1. cubic strontium titanium trioxide, under uniaxial strain of +2.4% in the [111] direction: PET-OMat-S (machine-learned potential) energy relative to the unstrained cell 5.746 meV/atom, uniaxial stress, positive in tension 6.176 GPa
2. GeBiSbTe4, freestanding sheet, uniaxial ΔL/L0 = +4% along the in-plane direction orthogonal to a shortest lattice vector: HSE06@PBE computed smallest direct gap 1.069 eV
3. GeC (germanium carbide) [Pm]: DFT (PBE) density of states within about 0.2 eV of the Fermi level 0.232 states/eV per atom
4. monoclinic titanium(II) oxide: SCAN density of states within about 0.2 eV of the Fermi level 0.345 states/eV per atom
5. WMo2Si6 [C222], under uniaxial strain of -3% in the [010] direction: DFT (PBEsol) lattice constant a 4.593 Å, lattice constant b 7.688 Å, lattice constant c 6.637 Å, density 7.713 g/cm³, mean distance to the nearest neighbour 2.547 Å, shortest distance from Mo to its first shell of neighbours 2.554 Å
6. Nb3Al3C5 [P63/mmc]: PET-MAD-S 1.6 (machine-learned potential) lowest optical phonon at the zone centre (negative if imaginary) 49.97 cm⁻¹
7. GeSiCSn [P3m1], at 12 GPa: DFT (PBE) (remark: doubtful: the average over energy may be far from the value at the Fermi level itself, and can even change the other way) density of states within about 0.4 eV of the Fermi level 0.195 states/eV per atom
8. Cd3S2Se [P3m1], -3% biaxial strain in the (0001) plane, other dimensions held: DFT (PBE) (remark: without LO-TO splitting) top optical phonon 301 cm⁻¹
9. wurtzite carborundum, +2.4% [1-100] uniaxial strain, lateral dimensions fixed: DFT (PBEsol) static permittivity 10.8 [measured: unstrained SiC (phase not stated): static permittivity = 9.75]
10. Na3SbS4 [I-43m], +6.75% shear strain between [001] and [110]: GW (G0W0@PBE) computed smallest direct gap 3.368 eV
11. TaTiSe4 [P-6m2]: PBE+D3(BJ) elastic constant C33 63.09 GPa, elastic constant C44 20.10 GPa, Poisson's ratio (Hill average) 0.225
12. Al2S3 (dialuminum trisulfide) [R-3c], +1.5% (0001) biaxial strain: DFT (PBE) computed band gap 2.49 eV [measured: unstrained Al2S3 (P61): band gap = 4.1 eV]